DFT results

crystal, space group, case, functional, remark, result
S substituting for one Ru atom 0.8 Å beneath the stepped Ru(10-15) surface, -, relaxed S position: off-site, RPBE on rescaled rev-vdW-DF2 geometries, "the same calculation in rev-vdW-DF2 missed its lab check on pure metals; metastable, as the impurity lies lower away from the site", formation energy of substitutional S on the Ru site relative to H2S(g) − H2(g) and Ru(s) -0.13 eV; energy of segregation from the corresponding site 3.9 Å deep to this site (negative if favorable) -2.39 eV
cobalt disilicide, "Fm-3m, cubic", "free-standing (111) slab, 0.61 nm thick,, atomic layers: 6, termination: Si on Co (both surfaces), as-cut outer layer spacing: 0.77 Å, adsorbate: F (ordered, top surface), coverage: 8.2 atoms/nm²", PBEsol on rescaled r²SCAN geometries, this method missed its lab check on elements' work functions; may not be converged in k-points, mean work function φ (upper and lower surfaces) 5.52 eV
C, Fd-3m, "interstitial N, charge -1, no free-carrier scattering, 1e20 defects/cm³", PBEsol (partly with r²SCAN force constants) + T-matrix and Boltzmann transport, "the same calculation in r2SCAN missed its lab check on dopants that give free carriers; from a small supercell, whose images affect the defect strongly", relative decrease in lattice thermal conductivity κL at room temperature 62 %; defect contribution to the thermal resistivity at room temperature 0.69 m K/kW
clean Cu(111) surface, -, "bis(ethylcyclopentadienyl)ruthenium adsorbed on a full inhibitor layer of pyrrole (bound by pyrrole → C4H4N* + ½ H2; 4.0 per nm²), less one molecule per cell,, lateral cell area: 1.48 nm²", rev-vdW-DF2//r²SCAN+rVV10, not checked against measurements, molecular ΔE_ads (negative for binding) -0.96 eV
gas-phase dissociative ionization e⁻ + MoCpMe(CO) → MoCpMe + CO⁺ + 2 e⁻, -, -, ωB97M-V//ωB97X-D3(BJ), not checked against measurements; a ground state's spin is unsure, reaction threshold energy from thermochemistry at 0 K 15.69 eV
interstitial H near the Si(001)/Si3N4 interface, -, "2.1 Å on the Si side of interface 1, coordinated by 1 Si at charge +1 and by 1 Si at charge -1", DFT-r2SCAN, one site in one model; one charge is only metastable; the same calculation in HSE06 missed its lab check, "trap energy ET − EV for the 0/-1 transition, referenced to the Si valence band 1.06 eV"
bare Pt(111), -, "reaction MoO2Cl2 → MoOCl2* + O* (dissociative adsorption), 1.07 nm² cell", r²SCAN+rVV10, not checked against measurements; its electronic state is in doubt, "best-site reaction energy, separated reactants to product (best of the sites found) -0.95 eV"
"SiGe:N (F-43m, [N] = 1.5×10²¹ cm⁻³, 6.25% of the Si sublattice)", -, "chemically ordered alloy, periodic neutral impurities, r2SCAN lattice of the undoped host, spin-orbit coupling neglected", TASK on r²SCAN geometries, not checked against measurements; one dopant per cell can't show mixed charge states, free-carrier-to-dopant ratio n_free/N_dop (carriers in host bands) 0.00
reduced-density amorphous InGaZnO4 (ρ = 5.53 g cm⁻³), -, "Zn atom (bonded to 5 O; 2.70 Å from the defect) at interstitial H (charge +1; as a hydroxyl; nearest metals Ga at 2.3 Å, Zn at 2.6 Å, Zn at 2.7 Å, Ga at 2.9 Å and In at 3.1 Å)", DFT-r2SCAN, "not checked against measurements; a learned potential made the glass; without the cell's charged background, about 0.2 eV higher per unit of positive charge; with the core hole its sign may differ", initial-state ΔBE(Zn 1s) vs. the Zn mean in the defect-free film 0.12 eV; initial-state ΔBE(Zn 1s) vs. the same atom without the defect 0.67 eV
amorphous In-Ga-Zn oxide (In:Ga:Zn = 1:1:4), -, "H atom (neighbours Zn at 1.80 Å (which has 3 O), Zn at 1.83 Å (3 O), Zn at 1.99 Å (3 O); nearest O at 2.68 and 2.71 Å; H at 2.27 Å) at an O vacancy holding two H (charge +1; as two H on metals; the missing O was bonded to 1 In and 3 Zn; nearest metals Zn at 1.8 Å, Zn at 1.9 Å, Zn at 2.1 Å, In at 2.6 Å and Ga at 3.2 Å)", LAK on r²SCAN geometries, a learned potential made the glass; this form is never the stable one in HSE06, isotropic ¹H HFCC 264 MHz; smallest-magnitude principal value of the ¹H hyperfine tensor 261 MHz; ¹H A-tensor principal value (middle by absolute value) 262 MHz; ¹H hyperfine coupling tensor principal component (largest in magnitude) 268 MHz
"the aqueous conversion of [Al(C2H7O7P2)(H2O)4]²⁺ (octahedral, singlet, ligand bound by 2 phosphoryl O, protonated at alcohol O and phosphoryl O ×3) to [Al(C2H7O7P2)(H2O)5]²⁺ (octahedral, singlet, ligand bound by 1 phosphoryl O, protonated at alcohol O and phosphoryl O ×3)", -, "balanced by liquid water; ligand, in any protonation state: 1-hydroxyethane-1,1-diphosphonate", PBE0-D3(BJ)/SMD//B3LYP-D4 with no outer waters, not checked against measurements, standard Gibbs free energy change at 25 °C -4.5 kJ mol⁻¹
non-crystalline SiO2 carrying 4.1 Si-CH3 terminations per nm² of surface, -, "F atom (bonded to Hf; F-Hf 1.90 Å; one of 2 alike) of intact adsorbed HfF4, adsorbate coverage of 0.69 per nm²", HSE06 ΔSCF on r²SCAN+rVV10 geometries, "not checked against measurements; one small patch, and a learned potential made the glass", F 1s BE shift (reference: F attached to Hf in HfF4 vapor) -2.82 eV
vacuum-separated HfO2 (-111) slab containing 5 cation layers and constructed from the monoclinic structure (space group P21/c), -, clean film held at -1.5% biaxial lattice strain, r²SCAN+rVV10, the same calculation in HSE06 missed its lab check; the k-mesh can miss a band edge, ionisation energy from the bulk band edge (mean of both faces) 7.44 eV
the gas-phase reaction Al(CH2CHCH2)(N(CH3)2)2 → AlH(CH2CHCH2)(N(CH3)2) + CH3NCH2, -, -, rev-vdW-DF2//PBE0-D3(BJ), not checked against measurements, reaction enthalpy at 298 K 153.5 kJ mol⁻¹
Al, Fm-3m, Y on Al's site, DFT-PBEsol, this method missed its lab check, "ΔE^f (hydrostatic, ΔV/V0 = -1.5%) 127 meV; ΔE^f (hydrostatic, ΔV/V0 = +1.5%) -122 meV; change in defect formation energy at -2% biaxial strain in the (111) plane 231 meV; change in defect formation energy at +2% biaxial strain in the (111) plane -143 meV; ΔEf at -1% strain under uniaxial stress along [100] 23 meV; ΔEf at +1% strain under uniaxial stress along [100] -26 meV"
Ni(CO)3⁻ + N2 channel of dissociative attachment to Ni(CO)3(N2) in the gas phase, -, -, ωB97M-V//ωB97X-D3(BJ), not checked against measurements, reaction threshold energy from thermochemistry at 0 K -0.71 eV